Computed values

amorphous multicomponent oxide with In, Ga and Zn cations in a mole ratio of 2:3:1, Ga atom (with a share of the trapped electrons; neighbours O at 1.86, 1.90 and 1.96 Å; nearest metal In at 2.72 Å; 3.88 Å from the defect) at interstitial H (charge -1; as a hydroxyl; nearest metals Zn at 2.4 Å, In at 2.5 Å, In at 2.5 Å, In at 2.6 Å and In at 2.9 Å) by r2SCAN (remark: a learned potential made the glass; metals trap two of the electrons, and in HSE06 such forms are almost never as stable as charge +1; includes a lasting rearrangement of the glass) → change in s-orbital occupation in the atomic sphere relative to the same atom in the defect-free structure 0.10
amorphous form of Ga₂O₃, Ga atom (with a share of the trapped electrons; neighbours O at 1.86, 1.92 and 1.94 Å; nearest metal Ga at 2.41 Å; 2.48 Å from the defect) at interstitial H (charge -1; as a hydroxyl; nearest metals Ga at 2.5 Å, Ga at 2.6 Å, Ga at 2.6 Å, Ga at 2.7 Å and Ga at 3.0 Å) by r2SCAN (remark: a learned potential made the glass; metals trap two of the electrons, and in HSE06 such forms are almost never as stable as charge +1) → change in s-orbital occupation in the atomic sphere relative to the same atom in the defect-free structure 0.15
amorphous Ga-Zn oxide (Ga:Zn = 1:1), Ga atom (with a share of the trapped electrons; neighbours O at 1.82, 1.90 and 1.90 Å; nearest metal Ga at 2.36 Å; 1.72 Å from the defect) at an O vacancy (charge 0; the missing O was bonded to 3 Ga; nearest metals Ga at 1.5 Å, Ga at 1.7 Å, Ga at 2.7 Å, Zn at 3.1 Å and Zn at 3.2 Å) by r2SCAN (remark: a learned potential made the glass) → change in s-orbital occupation in the atomic sphere relative to the same atom in the defect-free structure 0.08
amorphous multicomponent oxide with In, Ga and Zn cations in a mole ratio of 1:1:2, Ga atom (with a share of the trapped electrons; neighbours O at 1.84, 1.86 and 1.90 Å; nearest metal Zn at 2.55 Å; 1.73 Å from the defect) at an O vacancy (charge 0; the missing O was bonded to 1 In, 1 Ga and 2 Zn; nearest metals Ga at 1.7 Å, Zn at 1.7 Å, In at 1.8 Å, Zn at 2.3 Å and In at 3.4 Å) by r2SCAN (remark: a learned potential made the glass) → change in s-orbital occupation in the atomic sphere relative to the same atom in the defect-free structure 0.07